Computed values

compound  system  theory  remark  result
monolayer ZrSe2 on a polar monolayer of α-In2Se3-type Ga2Se3  1×1 on 1×1 cells, the polar layer strained to fit, the polar layer's dipole away from ZrSe2, which lies on its sixfold side  r2SCAN+rVV10  not checked against measurements  energy of the valence band top at the Gamma point measured from the vacuum level above -6.010 eV; VBM weight on layer 1 from the bottom 0.00 %; VBM weight on layer 2 from the bottom 100 %; CBM at M vs. vacuum (top surface) -5.209 eV; projected weight of the lowest-energy conduction band state on layer 1 from the bottom 10 %; projected weight of the lowest-energy conduction band state on layer 2 from the bottom 90 %
adlayer of hfac on Ru(0001)  1.59 nm² cell, hfac: hexafluoroacetylacetonate  rev-vdW-DF2  -  surface work function at 0.6 adsorbates/nm² 5.46 eV; average net Bader charge on each adsorbate at 0.6 nm^-2 -1.41 e; surface work function at 1.3 adsorbates/nm² 5.59 eV; average net Bader charge on each adsorbate at 1.3 nm^-2 -1.37 e; surface work function at 1.9 adsorbates/nm² 5.71 eV; average net Bader charge on each adsorbate at 1.9 nm^-2 -1.34 e
amorphous indium zinc oxide with an atomic In:Zn ratio of 2:1  O atom (bonded to 4 In; 3.28 Å from the defect) at interstitial H (charge +1; as a hydroxyl; nearest metals In at 2.6 Å, Zn at 2.6 Å, In at 2.7 Å, In at 3.1 Å and In at 3.2 Å)  r2SCAN  not checked against measurements; a learned potential made the glass; includes a lasting rearrangement of the glass; without the cell's charged background, about 0.2 eV higher per unit of positive charge; with the core hole its sign may differ  initial-state oxygen 1s core-electron binding energy minus its mean value in the film without defects -0.04 eV; O 1s binding energy shift without final-state effects, relative to the same atom in the absence of the defect -0.17 eV
surface obtained by adding 4.7 H atoms per nm² to bare W(110)  recoil ejection of H from the surface, single trajectory, topmost H bonded to 3 W atoms of the slab and given 3.329 eV of kinetic energy along the outward normal, 0.85 nm² supercell, T = 0 K  r2SCAN molecular dynamics  -  instantaneous restoring force experienced by H at time 2.19 fs 1.79 eV/Å; instantaneous restoring force experienced by H at time 4.75 fs 2.04 eV/Å; instantaneous restoring force experienced by H at time 8.2 fs 1.66 eV/Å; instantaneous restoring force experienced by H at time 13.24 fs 0.53 eV/Å; instantaneous restoring force experienced by H at time 20.04 fs 0.23 eV/Å